[DFT-r2SCAN] fluorite-type PtGa2 [Fm-3m], +3.38% shear strain between [110] and [001]: density of states within about 0.2 eV of the Fermi energy = 0.359 states/eV per atom, mean magnitude of the group velocity on the Fermi surface = 11.07 10⁵ m/s, unscreened plasma energy averaged over polarisation directions = 8.481 eV, direction-averaged ρλ = 8.126 10⁻¹⁶ Ω m², E_strain = 2.050 meV per atom, shear stress component = 1.042 GPa
[DFT (LDA)] AlB2-type YB2, at 6 GPa: density of states within about 0.2 eV of the Fermi energy = 0.336 states/eV per atom, mean magnitude of the group velocity on the Fermi surface = 5.852 10⁵ m/s
[DFT (LDA)] ε-Ti2N [P42/mnm], +1.6% uniaxial strain along [110]: density of states within about 0.2 eV of the Fermi energy = 0.478 states/eV per atom, E_strain = 3.499 meV per atom, uniaxial tensile stress (negative in compression) = 6.227 GPa
[DFT-r2SCAN] rock-salt LuS [Fm-3m]: density of states within about 0.2 eV of the Fermi energy = 0.401 states/eV per atom, mean magnitude of the group velocity on the Fermi surface = 9.730 10⁵ m/s, unscreened plasma energy averaged over polarisation directions = 7.375 eV, direction-averaged ρλ = 9.369 10⁻¹⁶ Ω m²